DFT results

1. BaZn2P2 (barium zinc phosphide) (P-3m1, No. 164): r2SCAN magnetic moment per atom 0.00 Bohr magnetons per atom